{"compound": "Si", "system": "pair made of a substitutional indium atom and an oxygen interstitial defect (In_Si–O_i), charge 0, spin 1/2, about Cs symmetry, nucleus: Si with 4 Si at 2.35 to 2.37 Å, 3.73 Å from the atom with the most spin, mean of 2 alike", "method": "HSE06", "remark": "the isotropic part lacks core polarization", "isotropic ²⁹Si hyperfine coupling a [MHz]": -18.9, "axial ²⁹Si hyperfine coupling b (A∥ = a + 2b) [MHz]": -4.31}